DFT results

[PBEsol against the same mixture relaxed again] La2Rh2In (C2/c), compare: mixture: PBEsol energy relative to the mixture of competing phases = 18 meV/atom
[PBEsol against the same mixture relaxed again] NbNi6Te2 (I4mm, tetragonal), compare: mixture: PBEsol energy relative to the mixture of competing phases = -7 meV/atom
[PBEsol against the same mixture relaxed again] Mg4NiCu (P6222), compare: mixture: PBEsol energy relative to the mixture of competing phases = -4 meV/atom
[PBEsol against the same mixture relaxed again] Ti5NbC4 (C2/m), compare: mixture: PBEsol energy relative to the mixture of competing phases = 58 meV/atom
[PBEsol against the same mixture relaxed again] Nb3WSe8 (Cm, monoclinic), compare: mixture: PBEsol energy relative to the mixture of competing phases = 6 meV/atom
[PBEsol against the same mixture relaxed again] Zr2Ti2GaC3 (P63/mmc, hexagonal), compare: mixture: PBEsol energy relative to the mixture of competing phases = 43 meV/atom
[PBEsol against the same mixture relaxed again] Y2CoSn6 (Cmmm, orthorhombic), compare: mixture: PBEsol energy relative to the mixture of competing phases = -29 meV/atom
[PBEsol against the same mixture relaxed again] LaMgSn2 (I-42m, tetragonal), compare: mixture: PBEsol energy relative to the mixture of competing phases = -24 meV/atom
[PBEsol against the same mixture relaxed again] Zr4CoCu (P4/mcc, tetragonal), compare: mixture: PBEsol energy relative to the mixture of competing phases = -51 meV/atom
[PBEsol against the same mixture relaxed again] Y4AsTe3 (Cmmm, orthorhombic), compare: mixture: PBEsol energy relative to the mixture of competing phases = 21 meV/atom
[PBEsol against the same mixture relaxed again] Ba(BF4)F (Pmn21, orthorhombic), compare: mixture: PBEsol energy relative to the mixture of competing phases = 0.0 meV/atom
[PBEsol against the same mixture relaxed again] CaAl2O4 (P21/m), compare: mixture: PBEsol energy relative to the mixture of competing phases = -41 meV/atom
[PBEsol against the same mixture relaxed again] Cu3Nb2O8 (P-1, triclinic), compare: mixture: PBEsol energy relative to the mixture of competing phases = 65 meV/atom
[PBEsol against the same mixture relaxed again] ordered ZrSn0.125Si0.875 (P-1, triclinic), compare: mixture: PBEsol energy relative to the mixture of competing phases = 51 meV/atom
[PBEsol against the same mixture relaxed again] PrNb2Ir2 (I4/mmm, tetragonal), compare: mixture: PBEsol energy relative to the mixture of competing phases = 17 meV/atom
[PBEsol against the same mixture relaxed again] YNi2Ge3 (I4/mmm, tetragonal), compare: mixture: PBEsol energy relative to the mixture of competing phases = -13 meV/atom
[PBEsol against the same mixture relaxed again] L21 LaCu2In, compare: mixture: PBEsol energy relative to the mixture of competing phases = 52 meV/atom
[PBEsol against the same mixture relaxed again] Zr6CoAl2 (P-62m, hexagonal), compare: mixture: PBEsol energy relative to the mixture of competing phases = -15 meV/atom
[PBEsol against the same mixture relaxed again] scheelite-type HfGeO4, compare: mixture: PBEsol energy relative to the mixture of competing phases = -11 meV/atom
[PBEsol against the same mixture relaxed again] half-Heusler CaAuBi, compare: mixture: PBEsol energy relative to the mixture of competing phases = -89 meV/atom
[PBEsol against the same mixture relaxed again] Hf4NbN5 (I4/m), compare: mixture: PBEsol energy relative to the mixture of competing phases = 30 meV/atom
[PBEsol against the same mixture relaxed again] Hf5BN4 (I4/m, tetragonal), compare: mixture: PBEsol energy relative to the mixture of competing phases = 4 meV/atom
[PBEsol against the same mixture relaxed again] LiPt7 (Fm-3m), compare: mixture: PBEsol energy relative to the mixture of competing phases = -35 meV/atom
[PBEsol against the same mixture relaxed again] Mg13Pt2 (P-1, triclinic), compare: mixture: PBEsol energy relative to the mixture of competing phases = 38 meV/atom
[PBEsol against the same mixture relaxed again] Li8Ag5 (I-43m), compare: mixture: PBEsol energy relative to the mixture of competing phases = -6 meV/atom
[PBEsol against the same mixture relaxed again] La3Ni4Si4 (Immm, orthorhombic), compare: mixture: PBEsol energy relative to the mixture of competing phases = 6 meV/atom
[PBEsol against the same mixture relaxed again] Ta3Cr3N (Fd-3m, cubic), compare: mixture: PBEsol energy relative to the mixture of competing phases = -65 meV/atom
[PBEsol against the same mixture relaxed again] Ti3B3N (Cmcm, orthorhombic), compare: mixture: PBEsol energy relative to the mixture of competing phases = 25 meV/atom
[PBEsol against the same mixture relaxed again] Sc3RhSi3 (Pnma, orthorhombic), compare: mixture: PBEsol energy relative to the mixture of competing phases = -11 meV/atom